Calculated properties

hexafluoroacetylacetone (enol) adsorbed on hydroxylated β-Ga2O3(010), with 5.8 terminal OH and 5.8 bridging OH per nm², 0.73 intact molecules per nm² | r²SCAN+rVV10 | shortest bond from adsorbate O to surface Ga 1.94 Å | shortest bond from adsorbate C to surface O 1.42 Å | smallest H-acceptor separation among surface-donated O-H···O hydrogen bonds 2.21 Å | largest change in carbon-carbon bond length on adsorption 0.121 Å | largest-magnitude change in C-O bond length on adsorption (signed) 0.099 Å | largest-magnitude change in O-H bond length on adsorption (signed) -0.046 Å